With r2SCAN+rVV10, we obtain for a ferroelectric Pca2_1 Hf0.5Zr0.5O2(001) film sandwiched between Ta-terminated TaN(111) electrodes under short-circuit conditions (8 cation planes thick, ordered alloy, rock-salt TaN strained to fit the film, abrupt single-domain model, polarization counted from cubic fluorite, with 1/2 F added for each outermost cation at its top interface, polarized toward the top interface, at the interface that the polarization points toward) (remark: not checked against measurements; an electrode reconstructed; the film reconstructed here) a maximum O–cation rumpling at the film's termination (positive for O outward) of 1.55 Å.
Calculations on a shorted capacitor of polar (Pca21) ZrO2 (001) between Ti-ended TiN(111) electrodes (8 cation planes thick, rock-salt TiN strained to fit the film, abrupt single-domain model, polarization counted from cubic fluorite, with 1/2 F added for each outermost cation at its top interface, polarized away from the top interface, at the interface that the polarization points away from) with r2SCAN+rVV10 (remark: not checked against measurements) yield a maximum O–cation rumpling at the film's termination (positive for O outward) of 1.70 Å.
Calculations on a shorted capacitor of polar (Pca21) Hf0.5Zr0.5O2 (001) between Ti-ended TiN(111) electrodes (8 cation planes thick, ordered alloy, rock-salt TiN strained to fit the film, abrupt single-domain model, polarization counted from cubic fluorite, with 1/2 H added for each outermost cation at its top interface, polarized away from the top interface, at the interface that the polarization points away from) with r2SCAN+rVV10 (remark: not checked against measurements; the film became distorted at an interface) yield a maximum O–cation rumpling at the film's termination (positive for O outward) of 1.63 Å.
With r2SCAN+rVV10, we obtain for a RuAl(110)/FE-Hf0.5Zr0.5O2(001) (Pca2_1)/RuAl(110) junction at zero bias (short circuit) (8 cation planes thick, ordered alloy, CsCl-type RuAl strained to fit the film, abrupt single-domain model, polarization counted from cubic fluorite, with 1/2 O added and 1/2 H added for each outermost cation at its top interface, polarized away from the top interface, at the interface that the polarization points away from) (remark: not checked against measurements) a maximum O–cation rumpling at the film's termination (positive for O outward) of 1.77 Å.